{"compound": "monoclinic SrMo8C9", "space_group": "Cc, monoclinic", "system": "middle pair", "method": "PET-MAD-S 1.6 (machine-learned potential)", "remark": "doubtful: the cell, or its vacuum, may be too small for this result", "interaction energy of the pair (negative for attraction) [eV]": 0.978}
{"compound": "monoclinic Ti3Mo2C5", "space_group": "C2/m, monoclinic", "method": "r2SCAN meta-GGA", "volume [Å³/atom]": 10.1}
{"compound": "rhombohedral SrLa2ZrO6", "space_group": "R3, rhombohedral", "system": "neutral La-site vacancy (VLa) (site 1 of 2), 70-atom cell", "method": "HSE06 hybrid DFT", "calculated widest gap near the Fermi level [eV]": 3.144, "calculated gap between filled and empty levels [eV]": 2.448, "net spin moment of the cell [μB]": 3, "largest spin moment on one atom [μB]": 0.623}
{"compound": "Ti2In5", "space_group": "P4/mbm", "system": "Nb substituting for Ti, 1 in 8", "method": "HSE06 hybrid DFT", "substitution energy [eV]": 0.06}
{"compound": "CuCdAlS3", "space_group": "Cm", "system": "(010) surface, 5.7 Å film", "method": "BEEF-vdW", "electron affinity [eV]": 4.11}
{"compound": "tetragonal Ta5VSi2", "space_group": "P-4m2, tetragonal", "method": "PET-OMat-S (machine-learned potential)", "elastic Debye temperature [K]": 323.5}
{"compound": "URuGa5", "space_group": "P4/mmm", "method": "DFT-LDA", "remark": "not the ground state", "density of states within about 0.4 eV of the Fermi level [states/eV per atom]": 0.993, "spin polarisation near the Fermi level [%]": 21.08, "largest spin moment on one atom [μB]": 1.124}
{"compound": "YNi2B2C", "space_group": "I4/mmm", "system": "(100) surface, 5.3 Å film", "method": "DFT-LDA", "density of states within about 0.2 eV of the Fermi level [states/eV per atom]": 0.515}
{"compound": "Hf2VTe6", "space_group": "C2/m", "method": "rVV10", "volume [Å³/atom]": 29.9}
{"compound": "tetragonal KNaHgTe2", "space_group": "I-4m2, tetragonal", "method": "HSE06 hybrid DFT", "calculated widest gap near the Fermi level [eV]": 0.952, "calculated gap between filled and empty levels [eV]": 0.952}
{"compound": "monoclinic CaOF", "space_group": "C2/m, monoclinic", "method": "B3LYP", "calculated widest gap near the Fermi level [eV]": 6.105, "calculated gap between filled and empty levels [eV]": 6.105}
{"compound": "trigonal TaW2N3", "space_group": "P3m1, trigonal", "system": "O atom occupying a N lattice site (ON) (site 3 of 6), 1 in 24", "method": "r2SCAN meta-GGA", "substitution energy [eV]": -1.44}
{"compound": "orthorhombic Li2ScInTe4", "space_group": "Fdd2, orthorhombic", "method": "DFT (PBEsol)", "volume [Å³/atom]": 25.5}
{"compound": "monoclinic Ni4ZnAl (100)", "space_group": "C2/m, monoclinic", "system": "11.5 Å film", "method": "GAM", "remark": "doubtful: it includes the strain energy of another functional's geometry", "surface energy [J/m2]": 2.18}
{"compound": "monoclinic ordered Zr0.5Ti0.5N", "space_group": "C2, monoclinic", "system": "Sn atom occupying a Ti lattice site (SnTi) (site 2 of 3), 1 in 8", "method": "HSE06 hybrid DFT", "density of states within about 0.4 eV of the Fermi level [states/eV per atom]": 0.316}
{"compound": "tetragonal Nb6WPt (100)", "space_group": "I4/mmm, tetragonal", "system": "11.4 Å film", "method": "DFT (PBEsol)", "density of states within about 0.2 eV of the Fermi level [states/eV per atom]": 0.997}
{"compound": "Cs2Ga2As2O", "system": "(110)-oriented film, about 8 Å thick (on the ordered crystal's own axes)", "method": "TASK", "electron affinity [eV]": 0.36}
{"compound": "Zr3GaN", "space_group": "Cmcm", "system": "(110) surface, 6.4 Å film", "method": "r2SCAN meta-GGA", "work function [eV]": 3.40}
{"compound": "trigonal ordered PtSe1.2Te0.8", "space_group": "P-3m1, trigonal", "method": "optB88-vdW", "density of states within about 0.4 eV of the Fermi level [states/eV per atom]": 0.354}
{"compound": "trigonal Nb3MoCo8", "space_group": "P3m1, trigonal", "method": "DFT (PBEsol)", "elastic constant C13 [GPa]": 171.0, "elastic constant C33 [GPa]": 452.4, "elastic constant C44 [GPa]": 82.07, "largest spin moment on one atom [μB]": 0.408, "Poisson's ratio (Hill average)": 0.311}
{"compound": "orthorhombic HfCoSi", "space_group": "Pnma, orthorhombic", "method": "TPSS", "calculated band gap [eV]": 0.00}
{"compound": "tetragonal Sc2BiO2", "space_group": "I4/mmm, tetragonal", "method": "HSE12", "calculated band gap [eV]": 0.00}
{"compound": "CaTi2Ir2", "space_group": "I4/mmm", "system": "(100) surface, 4.2 Å film", "method": "HSE06 hybrid DFT", "calculated band gap [eV]": 0.00}
{"compound": "trigonal Ir2Rh (10-11)", "space_group": "P-3m1, trigonal", "system": "11.0 Å film", "method": "optB88-vdW", "density of states within about 0.2 eV of the Fermi level [states/eV per atom]": 1.235}